Simulation summary

## Al(CH3)3* dissociation into Al(CH3)2* and CH3* on Cl-precovered Mo(321) (7.2 Cl/nm²), slab cell with a surface area of 1.11 nm²
harmonic transition-state theory on r2SCAN+rVV10//rev-vdW-DF2 results
remark: the same calculation in rev-vdW-DF2 missed its lab check on clean surfaces' barriers; the layer rearranges into a higher form than its reference, and a lower one may exist; may be too fast, as any rise to the separated fragments isn't counted
log10(reaction probability per collision from the gas) at 300 °C, site blocking by the layer ignored: -0.4